Simulation summary

rocksalt silver chloride (001) surface, d_slab = 11.2 Å; HSE06@PBE; electron affinity χ 4.17 eV [observed: AgCl (Fm-3m): electron affinity = 3 eV]
zinc-blende GaAs (F-43m), (110) surface, 4.0 Å film; LDA; electron affinity χ 3.79 eV [observed: electron affinity = 4.07 eV (single crystal, (110) face, photoelectric threshold minus gap)]
SnGeSTe (R3m), (11-20) surface, 4.2 Å film; HSE06; electron affinity χ 3.63 eV
ordered In0.5Ga0.5Se (P6_3mc, No. 186), two-dimensional (2D) nanosheet, layer count 2; PBE+D3(BJ) (remark: doubtful); electron affinity χ 4.32 eV
As3 N1 Si3 (0001) surface (P6_3/m, No. 176), d_slab = 9.6 Å; HSE06@PBE; electron affinity χ 3.89 eV
Ba1 C2 Mg1 O6 (11-20) surface (R-3m, No. 166), d_slab = 7.5 Å; PBEsol; electron affinity χ 2.68 eV
C1 Ge1 Si2 (010) surface (Cm, No. 8), d_slab = 6.8 Å; PBEsol+D3(BJ); electron affinity χ 4.69 eV
lutetium oxyfluoride (LuOF) (R-3m, No. 166), (0001) slab, d_slab = 6.2 Å; LDA; electron affinity χ 2.34 eV
rutile tin dioxide (100) surface (P4_2/mnm, No. 136), d_slab = 9.5 Å; HSE06@PBE; electron affinity χ 6.25 eV [observed: SnO2 (P42/mnm): electron affinity = 4.9 eV]
magnesium scandium aluminum oxide MgScAlO4 (R3m, No. 160), (11-20) slab, d_slab = 6.5 Å; PBE; electron affinity χ 2.18 eV
SnGeS2Se2 (Pm), sheet, 2 layers; vdW-DF-cx (remark: doubtful); electron affinity χ 5.56 eV
SiSSe (P3m1), sheet, 2 layers; PBE+D3(BJ) (remark: doubtful); electron affinity χ 5.48 eV
Al2 As3 Ga1 In1 Sb1 (010) surface (Cm, No. 8), d_slab = 4.2 Å; LDA; electron affinity χ 3.76 eV
Mo1 S3 Se1 W1 (Cm, No. 8), two-dimensional (2D) nanosheet, layer count 2; LDA (remark: doubtful); electron affinity χ 4.84 eV
indium nitride (InN), (11-20) slab, d_slab = 9.0 Å; AM05; electron affinity χ 4.92 eV [observed: InN (P63mc): electron affinity = 5.8 eV (approximate)]
Mo3 S4 Se2, two-dimensional (2D) nanosheet; HSE06@PBE (remark: doubtful); electron affinity χ 3.64 eV